Computed values

Q: What does BLYP give for the (110) surface of tetragonal SrPbSe2 (strontium lead selenide) (P4/mmm) (9.2 Å slab)?
A: The E_vac − E_VBM is 3.90 eV.

Q: What does r²SCAN+D3(BJ) give for a sheet of Bi2STeI2 (Pm) (3 layers)?
A: The mh* (harmonic average over directions) is 0.814 m0.

Task: estimate the GGA-PBEsol result for the (11-20) surface of trigonal Y2SSeH2 (P-3m1) (9.4 Å slab).
Answer: theoretical bandgap 1.79 eV

Q: What does r²SCAN give for a neutral Ag vacancy (VAg) (5-fold site) in triclinic Ag3As2O8 (P-1) (relative to the pure elements, supercell of 26 atoms)?
A: The defect formation enthalpy ΔHf is 1.90 eV.

Q: What does r²SCAN give for orthorhombic intermetallic Sr2PdCu3Sn4 (C222)?
A: The density of states N(E) averaged over approximately EF ± 0.4 eV is 0.424 states/eV per atom.

Q: What does PBEsol+DMFT give for Zn incorporated on the Co sublattice (ZnCo) in hexagonal Co3N (cobalt nitride) (P6_322) (site fraction 1/18)?
A: The largest long-lived d-shell local moment in the paramagnetic state is 0.553 μB and the maximum instantaneous local moment of a d shell is 1.557 μB.

Task: estimate the MEAM (force field) result for rhombohedral intermetallic Co3NiAl3 (R3m) (remark: doubtful: it relaxed to a cell whose proportions differ from the given one's by over 8%).
Answer: lowest optical phonon frequency at Γ (imaginary shown as negative) 81.74 cm⁻¹

Task: estimate the WC result for triclinic Cu2ZnGeTeSe3 (P1) (remark: doubtful: it includes the strain energy of another functional's geometry).
Answer: formation energy from the elements -0.19 eV atom⁻¹

Task: estimate the DFT-LDA result for the (11-20) surface of rhombohedral ordered BaSe0.5Te0.5 (R-3m) (19.0 Å slab) (remark: doubtful: it includes the strain energy of another functional's geometry).
Answer: specific surface energy 0.65 J/m^2

Task: estimate the r²SCAN+rVV10+SOC result for the (110) surface of orthorhombic intermetallic CaLa2Pd (Pnma) (9.0 Å slab).
Answer: density of states N(E) averaged over approximately EF ± 0.2 eV 1.194 states/eV per atom

Q: What does PET-OMAD-S (machine-learned potential) give for Mg incorporated on the vanadium sublattice (Mg_V) in A15 V3Ir (Pm-3n) (site fraction 1/24)?
A: The substitution energy is 1.61 eV.

Q: What does r²SCAN give for monoclinic CdGa6N2P5 (C2) (far configuration) (remark: doubtful: the reference from which the result counts may be unsound)?
A: The defect pairing energy (negative when pairing is favourable) is -0.183 eV.